Simulation summary

Within r²SCAN, interstitial H in amorphous InGaZnO4 of low density (5.53 g/cm³) (168-atom sample no. 1) (remark: a learned potential made the glass; the activation energy is too high, to judge by measurements) is found to have a long-range diffusion barrier relative to the most stable site, q = +1 of 1.25 eV.